Computed values

Calculations on Ta2MoMn (space group Fm-3m) with DFT-r2SCAN yield a tantalum 5d occupation number per atom of 3.9, a mean energy of the filled tantalum 5d states measured from the Fermi level of -2.30 eV, a molybdenum 4d occupation number per atom of 5.5, a mean energy of the filled molybdenum 4d states measured from the Fermi level of -2.19 eV, a manganese 3d occupation number per atom of 5.9 and a mean energy of the filled manganese 3d states measured from the Fermi level of -1.58 eV. Calculations on orthorhombic AlIn$_{3}$La$_{2}$ (space group Fmmm) with DFT-r2SCAN yield an indium 5p occupation number per atom of 2.1, a mean energy of the filled indium 5p states measured from the Fermi level of -2.36 eV, an aluminum 3p occupation number per atom of 2.1 and a mean energy of the filled aluminum 3p states measured from the Fermi level of -2.39 eV. With DFT-r2SCAN, we obtain for La2CuS4 (space group P21/m) a lanthanum 5d occupation number per atom of 1.8, a lanthanum 4f occupation number per atom of 0.2, a mean energy of the filled lanthanum 4f states measured from the Fermi level of -2.21 eV, a copper 3d occupation number per atom of 9.6, a mean energy of the filled copper 3d states measured from the Fermi level of -2.80 eV and a sulfur 3p occupation number per atom of 4.6. With DFT-r2SCAN, we obtain for trigonal K$_{3}$O$_{5}$Ru (space group P3$_{1}$21) a potassium 3p occupation number per atom of 5.9, a normalized first moment of the occupied K 3p projected density of states about the VBM of -12.77 eV, a ruthenium 4d occupation number per atom of 5.2, a normalized first moment of the occupied Ru 4d projected density of states about the VBM of -6.02 eV, an oxygen 2p occupation number per atom of 4.8 and a normalized first moment of the occupied O 2p projected density of states about the VBM of -2.90 eV. Calculations on tetragonal B$_{3}$MgNi$_{7}$ (space group I4$_{1}$/amd) with DFT-r2SCAN yield a nickel 3d occupation number per atom of 8.8, a mean energy of the filled nickel 3d states measured from the Fermi level of -2.25 eV, a boron 2p occupation number per atom of 2.8 and a mean energy of the filled boron 2p states measured from the Fermi level of -4.85 eV. Calculations on tetragonal GaMoTi$_{2}$ (space group P4/mmm) with DFT-r2SCAN yield a titanium 3d occupation number per atom of 2.8, a mean energy of the filled titanium 3d states measured from the Fermi level of -1.55 eV, a molybdenum 4d occupation number per atom of 5.4, a mean energy of the filled molybdenum 4d states measured from the Fermi level of -1.78 eV, a gallium 4s occupation number per atom of 1.2 and a mean energy of the filled gallium 4s states measured from the Fermi level of -6.72 eV. Calculations on tetragonal InPd$_{2}$Zr$_{3}$ (space group P4/mmm) with DFT-r2SCAN yield a zirconium 4d occupation number per atom of 3.0, a mean energy of the filled zirconium 4d states measured from the Fermi level of -2.06 eV, a palladium 4d occupation number per atom of 9.2, a mean energy of the filled palladium 4d states measured from the Fermi level of -3.84 eV, an indium 5s occupation number per atom of 1.1 and a mean energy of the filled indium 5s states measured from the Fermi level of -6.01 eV. With DFT-r2SCAN, we obtain for Ta4NbW3 (space group Pmmm) a tantalum 5d occupation number per atom of 4.0, a mean energy of the filled tantalum 5d states measured from the Fermi level of -2.01 eV, a niobium 4d occupation number per atom of 4.3, a mean energy of the filled niobium 4d states measured from the Fermi level of -1.80 eV, a tungsten 5d occupation number per atom of 5.0 and a mean energy of the filled tungsten 5d states measured from the Fermi level of -2.01 eV. With r2SCAN+rVV10, we obtain for monoclinic BiBr$_{4}$Li (space group C2/m) a bismuth 6s occupation number per atom of 2.0, a normalized first moment of the occupied Bi 6s projected density of states about the VBM of -9.48 eV, a bismuth 6p occupation number per atom of 2.0, a bromine 4p occupation number per atom of 5.4 and a normalized first moment of the occupied Br 4p projected density of states about the VBM of -1.59 eV. Calculations on Sc4CoRu2In (space group R-3m) with DFT-r2SCAN yield a scandium 3d occupation number per atom of 1.8, a mean energy of the filled scandium 3d states measured from the Fermi level of -1.87 eV, a cobalt 3d occupation number per atom of 7.9, a mean energy of the filled cobalt 3d states measured from the Fermi level of -1.86 eV, a ruthenium 4d occupation number per atom of 7.5 and a mean energy of the filled ruthenium 4d states measured from the Fermi level of -1.95 eV. Calculations on tetragonal In$_{3}$NiSr (space group I4mm) with DFT-r2SCAN yield a nickel 3d occupation number per atom of 9.0, a mean energy of the filled nickel 3d states measured from the Fermi level of -1.47 eV, an indium 5s occupation number per atom of 1.3, a mean energy of the filled indium 5s states measured from the Fermi level of -5.37 eV, an indium 5p occupation number per atom of 2.3 and a mean energy of the filled indium 5p states measured from the Fermi level of -2.54 eV. Calculations on hexagonal NiPV (space group P$\bar{6}$2m) with DFT-r2SCAN yield a vanadium 3d occupation number per atom of 4.1, a mean energy of the filled vanadium 3d states measured from the Fermi level of -2.25 eV, a nickel 3d occupation number per atom of 8.8, a mean energy of the filled nickel 3d states measured from the Fermi level of -2.88 eV, a phosphorus 3p occupation number per atom of 3.9 and a mean energy of the filled phosphorus 3p states measured from the Fermi level of -5.56 eV. Calculations on monoclinic Na$_{5}$S$_{5}$U (space group C2/m) with DFT-r2SCAN yield a uranium 6d occupation number per atom of 2.7, a uranium 5f occupation number per atom of 2.8, a normalized first moment of the occupied U 5f projected density of states about the VBM of -0.81 eV, a sulfur 3p occupation number per atom of 4.9 and a normalized first moment of the occupied S 3p projected density of states about the VBM of -1.65 eV. With DFT-r2SCAN, we obtain for orthorhombic Al$_{3}$HfPt$_{2}$ (space group Pmc2$_{1}$) a hafnium 5d occupation number per atom of 2.9, a mean energy of the filled hafnium 5d states measured from the Fermi level of -3.00 eV, a platinum 5d occupation number per atom of 9.0, a mean energy of the filled platinum 5d states measured from the Fermi level of -4.49 eV, an aluminum 3p occupation number per atom of 2.2 and a mean energy of the filled aluminum 3p states measured from the Fermi level of -4.02 eV. With DFT-r2SCAN, we obtain for orthorhombic La$_{4}$P$_{9}$Rh$_{8}$ (space group Cmcm) a phosphorus 3p occupation number per atom of 3.5 and a mean energy of the filled phosphorus 3p states measured from the Fermi level of -4.47 eV. With DFT-r2SCAN, we obtain for orthorhombic Al$_{2}$Ge$_{2}$La$_{5}$ (space group Cmce) a germanium 4s occupation number per atom of 1.4, a mean energy of the filled germanium 4s states measured from the Fermi level of -7.49 eV, a germanium 4p occupation number per atom of 3.0 and a mean energy of the filled germanium 4p states measured from the Fermi level of -1.29 eV. Calculations on Na2NpPuCl8 (space group P2/m) with r2SCAN+U yield a neptunium 6d occupation number per atom of 1.6, a neptunium 5f occupation number per atom of 4.2, a normalized first moment of the occupied Np 5f projected density of states about the VBM of -0.39 eV, a plutonium 6d occupation number per atom of 1.7, a plutonium 5f occupation number per atom of 5.2 and a normalized first moment of the occupied Pu 5f projected density of states about the VBM of -1.06 eV. With DFT-r2SCAN, we obtain for orthorhombic HfScY (space group Cmcm) an yttrium 4d occupation number per atom of 2.2, a mean energy of the filled yttrium 4d states measured from the Fermi level of -0.99 eV, a scandium 3d occupation number per atom of 1.7, a mean energy of the filled scandium 3d states measured from the Fermi level of -1.09 eV, a hafnium 5d occupation number per atom of 3.2 and a mean energy of the filled hafnium 5d states measured from the Fermi level of -1.33 eV. With DFT-r2SCAN, we obtain for Ca6Zn16N (space group Im-3m) a zinc 3d occupation number per atom of 10, a mean energy of the filled zinc 3d states measured from the Fermi level of -7.56 eV, a nitrogen 2p occupation number per atom of 4.9 and a mean energy of the filled nitrogen 2p states measured from the Fermi level of -2.41 eV. Calculations on C10H8Br4N2Pt (space group Pc) with r2SCAN+rVV10 yield a nitrogen 2p occupation number per atom of 3.4, a normalized first moment of the occupied N 2p projected density of states about the VBM of -5.73 eV, a hydrogen 1s occupation number per atom of 0.7, a normalized first moment of the occupied H 1s projected density of states about the VBM of -5.90 eV, a platinum 5d occupation number per atom of 8.1 and a normalized first moment of the occupied Pt 5d projected density of states about the VBM of -3.51 eV. With DFT-r2SCAN, we obtain for monoclinic Ge$_{4}$Mo$_{9}$W$_{3}$ (space group Pm) a germanium 4p occupation number per atom of 2.9 and a mean energy of the filled germanium 4p states measured from the Fermi level of -4.68 eV. Calculations on Ba3YbRu2O9 (space group P63/mmc) with DFT-r2SCAN yield a ruthenium 4d occupation number per atom of 5.7, a mean energy of the filled ruthenium 4d states measured from the Fermi level of -4.57 eV, an oxygen 2p occupation number per atom of 5.0 and a mean energy of the filled oxygen 2p states measured from the Fermi level of -3.62 eV. Calculations on monoclinic As$_{4}$CoCr$_{3}$ (space group P2/m) with DFT-r2SCAN yield an arsenic 4p occupation number per atom of 3.7 and a mean energy of the filled arsenic 4p states measured from the Fermi level of -3.56 eV. With DFT-r2SCAN, we obtain for tetragonal Hf$_{3}$In$_{2}$Zn (space group P4/mmm) a hafnium 5d occupation number per atom of 3.3, a mean energy of the filled hafnium 5d states measured from the Fermi level of -1.82 eV, a zinc 3d occupation number per atom of 9.9, a mean energy of the filled zinc 3d states measured from the Fermi level of -7.30 eV, an indium 5s occupation number per atom of 1.0 and a mean energy of the filled indium 5s states measured from the Fermi level of -6.40 eV. With r2SCAN+rVV10, we obtain for tetragonal Ca$_{3}$Cl$_{10}$Rb$_{4}$ (space group I4/mmm) a rubidium 4p occupation number per atom of 6.0, a normalized first moment of the occupied Rb 4p projected density of states about the VBM of -8.69 eV, a chlorine 3p occupation number per atom of 5.8 and a normalized first moment of the occupied Cl 3p projected density of states about the VBM of -1.01 eV. With DFT-r2SCAN, we obtain for BaEu2ZnO5 (space group Pnma) a zinc 3d occupation number per atom of 9.9, a normalized first moment of the occupied Zn 3d projected density of states about the VBM of -5.38 eV, an oxygen 2p occupation number per atom of 5.0 and a normalized first moment of the occupied O 2p projected density of states about the VBM of -2.25 eV. Calculations on rhombohedral As$_{3}$CSe$_{3}$Y$_{8}$ (space group R$\bar{3}$m) with r2SCAN+rVV10 yield an yttrium 4d occupation number per atom of 2.0, a carbon 2p occupation number per atom of 3.4, a mean energy of the filled carbon 2p states measured from the Fermi level of -2.30 eV, an arsenic 4s occupation number per atom of 1.5, a mean energy of the filled arsenic 4s states measured from the Fermi level of -11.28 eV and an arsenic 4p occupation number per atom of 3.9. With DFT-r2SCAN, we obtain for monoclinic F$_{8}$H$_{2}$Na$_{2}$Sn (space group C2/m) a fluorine 2p occupation number per atom of 5.6 and a normalized first moment of the occupied F 2p projected density of states about the VBM of -1.25 eV. With DFT-r2SCAN, we obtain for cubic S$_{7}$Y$_{8}$ (space group Fm$\bar{3}$m) an yttrium 4d occupation number per atom of 2.2, a sulfur 3p occupation number per atom of 4.6 and a mean energy of the filled sulfur 3p states measured from the Fermi level of -5.57 eV. Calculations on orthorhombic Co$_{4}$Ga$_{3}$Sc$_{2}$ (space group Cmce) with DFT-r2SCAN yield a gallium 4p occupation number per atom of 2.6 and a mean energy of the filled gallium 4p states measured from the Fermi level of -3.33 eV. Calculations on tetragonal Cu$_{2}$GaTi$_{3}$ (space group P4/mmm) with DFT-r2SCAN yield a titanium 3d occupation number per atom of 3.0, a mean energy of the filled titanium 3d states measured from the Fermi level of -1.69 eV, a copper 3d occupation number per atom of 9.6, a mean energy of the filled copper 3d states measured from the Fermi level of -3.39 eV, a gallium 4s occupation number per atom of 1.1 and a mean energy of the filled gallium 4s states measured from the Fermi level of -7.04 eV. Calculations on La2Cu3Ga4Ge (space group P-4m2) with DFT-r2SCAN yield a germanium 4p occupation number per atom of 2.8 and a mean energy of the filled germanium 4p states measured from the Fermi level of -3.78 eV.